First-principles data

We ran r2SCAN on In substituting for Ga in MnCu2Ga (P4/mmm) (1 in 8) and found that its lattice constant a is 3.727 Å, its lattice constant c is 3.763 Å, its mean distance from the doped site to its 12 nearest neighbours is 2.703 Å and its change in volume per atom is 1.927 %. When vanadium on the niobium site (site 2 of 2) in Nb3SnS6 (P6322, hexagonal) (substituted fraction x = 1/12) is calculated with r2SCAN, the lattice constant a is 5.812 Å, the lattice constant c is 14.45 Å, the mean distance from the doped site to its 6 nearest neighbours is 2.403 Å and the change in volume per atom is -0.742 %. When tungsten on the copper site in delafossite copper aluminum dioxide (R-3m, rhombohedral) (substituted fraction x = 1/16) is calculated with r2SCAN, the lattice constant a is 2.846 Å, the lattice constant c is 17.09 Å, the mean distance from the doped site to its 2 nearest neighbours is 2.053 Å and the change in volume per atom is 0.972 %. When iridium on the cobalt site (8-fold site) in Co3Cu2Al8 (Cmmm, orthorhombic) (substituted fraction x = 1/6) is calculated with r2SCAN, the lattice constant a is 8.075 Å, the lattice constant b is 11.38 Å, the lattice constant c is 4.055 Å, the mean distance from the doped site to its 8 nearest neighbours is 2.515 Å and the change in volume per atom is 1.641 %.